Calculated properties

Formula, Space group, Method, V 3d PDOS per atom integrated over occupied states, Occupied V 3d band center relative to the Fermi level [eV], Ru 4d PDOS per atom integrated over occupied states, Occupied Ru 4d band center relative to the Fermi level [eV], As 4s PDOS per atom integrated over occupied states, Occupied As 4s band center relative to the Fermi level [eV]
V2Ru5As, Pbam, r2SCAN meta-GGA, 3.7, -2.62, 7.3, -3.03, 1.5, -12.98